Calculated properties

## methylated a-SiO2 representing SiOCH, with surface densities of 2.8 nm⁻² for Si-CH3 and 1.4 nm⁻² for OH, reaction Co(CO)3(NO) → Co(CO)2(NO)* + CO, 1.45 nm² supercell
rev-vdW-DF2//r²SCAN+rVV10 results
remark: not checked against measurements; one patch of a glass that a learned potential made; the slab may have a lower form
reaction energy (from the separated reactants to the adsorbed products): 0.72 eV
reaction energy (from the separated reactants to the separated products): 1.11 eV
desorption energy of the gaseous product: 0.39 eV